DFT results

hafnium nickel sulfide HfNi4S4 (space group I-42m), (110) plane strained biaxially by -0.5% / hybrid DFT (HSE06) / mean density of states in a window of roughly ±0.2 eV centred on E_F 0.580 states/eV per atom / strain energy 0.201 meV per atom / average in-plane stress (tensile positive) -0.399 GPa
RbNaGeF6 (space group P312) / DFT-PBEsol / elastic constant C33 28.18 GPa / elastic constant C44 12.78 GPa / isotropic Poisson ratio (VRH) 0.312 / isotropic aggregate V_P 3.501 km s⁻¹ / polycrystalline transverse sound velocity 1.829 km s⁻¹ / θ_D from elastic constants 235.3 K